Na2LiZr3Rh3Sn3 in Imm2, orthorhombic; DFT-HSE06; maximum zone-centre vibrational frequency of the computational cell: 397.1 cm⁻¹; ΔE_mix vs. F-43m LiZrRhSn and F-43m NaZrRhSn: 4.506 meV atom⁻¹
KTaO3 in Pm-3m; DFT-r2SCAN; maximum zone-centre vibrational frequency of the computational cell: 929.3 cm⁻¹
PtAu2Hg in Cmm2, orthorhombic; PET-OMat-S (machine-learned potential); maximum zone-centre vibrational frequency of the computational cell: 142.3 cm⁻¹
GaAl3As2PSb in Cm, monoclinic; DFT-HSE06; maximum zone-centre vibrational frequency of the computational cell: 393.6 cm⁻¹; ΔE_mix vs. R3m GaAl3P3Sb and R3m GaAl3As3Sb: 2.852 meV atom⁻¹
CsLiCdSe2 in I-4m2; PET-OMat-S (machine-learned potential); maximum zone-centre vibrational frequency of the computational cell: 304.3 cm⁻¹
Ca6SiGeO2 in Imm2, orthorhombic; DFT-HSE06; maximum zone-centre vibrational frequency of the computational cell: 384.9 cm⁻¹; ΔE_mix vs. Imma Ca3SiO and Imma Ca3GeO: 0.071 meV atom⁻¹
Ca3AtI5 in R3; HSE06+D3; maximum zone-centre vibrational frequency of the computational cell: 201.7 cm⁻¹; ΔE_mix vs. P-3m1 CaAt2 and P-3m1 CaI2: 0.546 meV atom⁻¹
NiO in Fm-3m, cubic; r²SCAN+rVV10 (remark: not the ground state); maximum zone-centre vibrational frequency of the computational cell: 442.3 cm⁻¹; largest single-site spin moment (m_max): 1.698 μ_B; vs expt.: ordered moment 1.8 μB (for Ni, neutron diffraction)
AsP7 in P1, triclinic; r²SCAN+D3(BJ); maximum zone-centre vibrational frequency of the computational cell: 467.9 cm⁻¹; mixing energy relative to P and As in the Cmce structure: 14.19 meV atom⁻¹
HfSnO4 in Pnc2, orthorhombic; DFT-r2SCAN; maximum zone-centre vibrational frequency of the computational cell: 766.1 cm⁻¹; ΔE_mix vs. Pbcn SnO2 and Pbcn HfO2: 13.85 meV atom⁻¹
Cs2ThIBr5 in Cm, monoclinic; DFT-r2SCAN; maximum zone-centre vibrational frequency of the computational cell: 183.0 cm⁻¹; ΔE_mix vs. P-3m1 Cs2ThI6 and P-3m1 Cs2ThBr6: 4.200 meV atom⁻¹
Pb2SnSe3 in Pmmn; DFT-PBEsol; maximum zone-centre vibrational frequency of the computational cell: 154.4 cm⁻¹
Y2NbVO8 in I-4, tetragonal; DFT-PBEsol; maximum zone-centre vibrational frequency of the computational cell: 808.3 cm⁻¹
NaIn2I2Cl in C2/c; PET-OMat-S (machine-learned potential); maximum zone-centre vibrational frequency of the computational cell: 173.9 cm⁻¹
ZnC4H4Se4 in C2, monoclinic; DFT-r2SCAN; maximum zone-centre vibrational frequency of the computational cell: 3067 cm⁻¹
SrCaAuSb in I-4m2, tetragonal; DFT-r2SCAN; maximum zone-centre vibrational frequency of the computational cell: 191.8 cm⁻¹; ΔE_mix vs. Fm-3m Sr2AuSb and Fm-3m Ca2AuSb: 14.92 meV atom⁻¹
AuLaO2 in P21/m, monoclinic; DFT-r2SCAN; maximum zone-centre vibrational frequency of the computational cell: 635.7 cm⁻¹
POF in P1, triclinic; SevenNet-0+D3(BJ) (machine-learned potential); maximum zone-centre vibrational frequency of the computational cell: 878.7 cm⁻¹
Ca2LaNbO6 in I4/m; DFT-PBEsol; maximum zone-centre vibrational frequency of the computational cell: 797.0 cm⁻¹
Ba2BO3Br in P321; DFT (LDA); maximum zone-centre vibrational frequency of the computational cell: 1243 cm⁻¹
AgCNS in Cm, monoclinic; DFT-PBEsol; maximum zone-centre vibrational frequency of the computational cell: 2164 cm⁻¹
ZrGeO4 in Cmmm, orthorhombic; DFT-PBEsol; maximum zone-centre vibrational frequency of the computational cell: 780.8 cm⁻¹
AgMnO2 in P2/c, monoclinic, same cell size and shape as NaMnO2; MACE-MPA-0 (machine-learned potential); maximum zone-centre vibrational frequency of the computational cell: 520.2 cm⁻¹
Cu2InGaSe4 in I-42m, tetragonal; DFT-r2SCAN; maximum zone-centre vibrational frequency of the computational cell: 250.7 cm⁻¹